Formula & Symmetry & Functional & Result \\
\hline
Ba$_2$Au$_4$ZnGe$_3$ & P-4m2 & DFT-r2SCAN & imaginary dielectric function ε$_2$ (interband only) at 0.5 eV 39; imaginary dielectric function ε$_2$ (interband only) at 0.75 eV 34; imaginary dielectric function ε$_2$ (interband only) at 1 eV 32; imaginary dielectric function ε$_2$ (interband only) at 1.25 eV 21; imaginary dielectric function ε$_2$ (interband only) at 1.5 eV 18; imaginary dielectric function ε$_2$ (interband only) at 2 eV 18 \\
MgScZrS$_4$ & Imma & DFT-r2SCAN & imaginary dielectric function ε$_2$ (interband only) at 3 eV 2.5; imaginary dielectric function ε$_2$ (interband only) at 5 eV 4.6 \\
LaPdZn$_6$ & P4/mmm & DFT-r2SCAN & imaginary dielectric function ε$_2$ (interband only) at 3 eV 7.5; imaginary dielectric function ε$_2$ (interband only) at 5 eV 5.8 \\
Ag3O4 & P21/c & DFT-r2SCAN & imaginary dielectric function ε$_2$ (interband only) at 0.5 eV 16; imaginary dielectric function ε$_2$ (interband only) at 0.75 eV 5.3; imaginary dielectric function ε$_2$ (interband only) at 1 eV 4.3; imaginary dielectric function ε$_2$ (interband only) at 1.25 eV 3.7; imaginary dielectric function ε$_2$ (interband only) at 1.5 eV 4.9; imaginary dielectric function ε$_2$ (interband only) at 2 eV 12 \\
MgPd$_3$In$_3$ & R-3m & DFT-r2SCAN & imaginary dielectric function ε$_2$ (interband only) at 3 eV 7.1; imaginary dielectric function ε$_2$ (interband only) at 5 eV 5.8 \\
BaHfZnAs$_3$ & P2$_1$/m & r2SCAN+rVV10 & imaginary dielectric function ε$_2$ (interband only) at 0.5 eV 27; imaginary dielectric function ε$_2$ (interband only) at 0.75 eV 18; imaginary dielectric function ε$_2$ (interband only) at 1 eV 14; imaginary dielectric function ε$_2$ (interband only) at 1.25 eV 8.1; imaginary dielectric function ε$_2$ (interband only) at 1.5 eV 7.8; imaginary dielectric function ε$_2$ (interband only) at 2 eV 9.6 \\
Mg$_2$InN & Cmcm & DFT-r2SCAN & imaginary dielectric function ε$_2$ (interband only) at 3 eV 24; imaginary dielectric function ε$_2$ (interband only) at 5 eV 2.8 \\
Ba$_2$MgZn$_3$Si$_4$ & P-4m2 & DFT-r2SCAN & imaginary dielectric function ε$_2$ (interband only) at 3 eV 20; imaginary dielectric function ε$_2$ (interband only) at 5 eV 7.2 \\
Sr$_2$Au$_6$Si$_3$ & P-62m & DFT-r2SCAN & imaginary dielectric function ε$_2$ (interband only) at 3 eV 8.2; imaginary dielectric function ε$_2$ (interband only) at 5 eV 5.6 \\
Y$_6$Ni$_2$Ga & Immm & DFT-r2SCAN & imaginary dielectric function ε$_2$ (interband only) at 0.5 eV 53; imaginary dielectric function ε$_2$ (interband only) at 0.75 eV 44; imaginary dielectric function ε$_2$ (interband only) at 1 eV 37; imaginary dielectric function ε$_2$ (interband only) at 1.25 eV 30; imaginary dielectric function ε$_2$ (interband only) at 1.5 eV 26; imaginary dielectric function ε$_2$ (interband only) at 2 eV 18 \\
Sr$_2$LaMg$_2$In$_2$ & R-3m & DFT-r2SCAN & imaginary dielectric function ε$_2$ (interband only) at 0.5 eV 27; imaginary dielectric function ε$_2$ (interband only) at 0.75 eV 36; imaginary dielectric function ε$_2$ (interband only) at 1 eV 36; imaginary dielectric function ε$_2$ (interband only) at 1.25 eV 27; imaginary dielectric function ε$_2$ (interband only) at 1.5 eV 20; imaginary dielectric function ε$_2$ (interband only) at 2 eV 17 \\
TlCa$_3$I$_8$ & R-3m & r2SCAN+rVV10 & imaginary dielectric function ε$_2$ (interband only) at 3 eV 0.97; imaginary dielectric function ε$_2$ (interband only) at 5 eV 3.3 \\
NaCdIn$_2$ & Cmcm & DFT-r2SCAN & imaginary dielectric function ε$_2$ (interband only) at 0.5 eV 28; imaginary dielectric function ε$_2$ (interband only) at 0.75 eV 41; imaginary dielectric function ε$_2$ (interband only) at 1 eV 48; imaginary dielectric function ε$_2$ (interband only) at 1.25 eV 40; imaginary dielectric function ε$_2$ (interband only) at 1.5 eV 41; imaginary dielectric function ε$_2$ (interband only) at 2 eV 26 \\
Ca$_2$Pd$_2$Zn$_{15}$ & R-3m & DFT-r2SCAN & imaginary dielectric function ε$_2$ (interband only) at 3 eV 10; imaginary dielectric function ε$_2$ (interband only) at 5 eV 5.3 \\
Ru$_4$Ir$_3$ & P6$_3$/m & DFT-r2SCAN & imaginary dielectric function ε$_2$ (interband only) at 0.5 eV 114; imaginary dielectric function ε$_2$ (interband only) at 0.75 eV 58; imaginary dielectric function ε$_2$ (interband only) at 1 eV 43; imaginary dielectric function ε$_2$ (interband only) at 1.25 eV 42; imaginary dielectric function ε$_2$ (interband only) at 1.5 eV 41; imaginary dielectric function ε$_2$ (interband only) at 2 eV 44 \\
YScCu2Sn2 & P3m1 & DFT-r2SCAN & imaginary dielectric function ε$_2$ (interband only) at 0.5 eV 1.5; imaginary dielectric function ε$_2$ (interband only) at 0.75 eV 8.4; imaginary dielectric function ε$_2$ (interband only) at 1 eV 20; imaginary dielectric function ε$_2$ (interband only) at 1.25 eV 15; imaginary dielectric function ε$_2$ (interband only) at 1.5 eV 17; imaginary dielectric function ε$_2$ (interband only) at 2 eV 28 \\
PdPt$_2$Ga$_2$ & R-3m & DFT-r2SCAN & imaginary dielectric function ε$_2$ (interband only) at 3 eV 11; imaginary dielectric function ε$_2$ (interband only) at 5 eV 8.7 \\
Co2IrSi & F-43m & DFT-r2SCAN & imaginary dielectric function ε$_2$ (interband only) at 0.5 eV 22; imaginary dielectric function ε$_2$ (interband only) at 0.75 eV 13; imaginary dielectric function ε$_2$ (interband only) at 1 eV 9.9; imaginary dielectric function ε$_2$ (interband only) at 1.25 eV 14; imaginary dielectric function ε$_2$ (interband only) at 1.5 eV 12; imaginary dielectric function ε$_2$ (interband only) at 2 eV 17 \\
Ti3GeC2 & P63/mmc & DFT-r2SCAN & imaginary dielectric function ε$_2$ (interband only) at 0.5 eV 33; imaginary dielectric function ε$_2$ (interband only) at 0.75 eV 22; imaginary dielectric function ε$_2$ (interband only) at 1 eV 27; imaginary dielectric function ε$_2$ (interband only) at 1.25 eV 29; imaginary dielectric function ε$_2$ (interband only) at 1.5 eV 26; imaginary dielectric function ε$_2$ (interband only) at 2 eV 19 \\
Ag$_4$Au$_3$Sn & Immm & DFT-r2SCAN & imaginary dielectric function ε$_2$ (interband only) at 3 eV 6.4; imaginary dielectric function ε$_2$ (interband only) at 5 eV 4.2 \\
ZrPdAl & P-62m & DFT-r2SCAN & imaginary dielectric function ε$_2$ (interband only) at 3 eV 13; imaginary dielectric function ε$_2$ (interband only) at 5 eV 11 \\
Y$_2$GaSi$_2$ & Immm & DFT-r2SCAN & imaginary dielectric function ε$_2$ (interband only) at 3 eV 14; imaginary dielectric function ε$_2$ (interband only) at 5 eV 9.7 \\
Mg$_3$Cu$_4$Al$_7$ & C2/m & DFT-r2SCAN & imaginary dielectric function ε$_2$ (interband only) at 3 eV 13; imaginary dielectric function ε$_2$ (interband only) at 5 eV 3.6 \\
Ti$_3$TaGa$_2$N$_2$ & P3m1 & DFT-r2SCAN & imaginary dielectric function ε$_2$ (interband only) at 0.5 eV 48; imaginary dielectric function ε$_2$ (interband only) at 0.75 eV 31; imaginary dielectric function ε$_2$ (interband only) at 1 eV 32; imaginary dielectric function ε$_2$ (interband only) at 1.25 eV 29; imaginary dielectric function ε$_2$ (interband only) at 1.5 eV 22; imaginary dielectric function ε$_2$ (interband only) at 2 eV 21 \\